Simulation summary

At the optB88-vdW level, rhombohedral In2Ga3Al2P7 in R3m shows a calculated smallest direct gap of 1.122 eV.
At the DFT (PBEsol) level, monoclinic RbGdSeS in P2/m shows an E_form of -1.82 eV/atom.
At the r²SCAN+rVV10 level, SnPSe in Pnna (-3% biaxial strain in the (001) plane, other dimensions held) shows a calculated smallest direct gap of 1.704 eV.
According to MACE-MPA-0 (machine-learned potential), tetragonal RuSi2 in P4/mmm has an elastic stiffness constant C44 of 72.64 GPa, a Voigt-Reuss-Hill Poisson ratio ν_VRH of 0.298, a longitudinal sound velocity v_l (polycrystalline) of 7.311 km/s, a shear sound speed (polycrystalline) of 3.919 km/s and a Debye temperature (elastic) of 538.3 K.